- Si(110), with one H on each top Si atom, etch step H2O2(g) → H2O (near the surface, with no covalent bond to it) + O (on the site's own Si and its neighbour Si), with the surface's Si-Si (the named bond) parted (the first reaction of H2O2 near the Si-Si chain bond of (*Si)(*SiH)2SiF), 1.25 nm² cell: r2SCAN+rVV10 O-O distance at the transition state (a bond that the reaction breaks) 1.75 Å, lower bound on the transition state's imaginary frequency 489 cm-1